Calculated properties

uranium iron germanide U3Fe4Ge4 (Immm) by r2SCAN -> cell volume per atom 18 Å³ per atom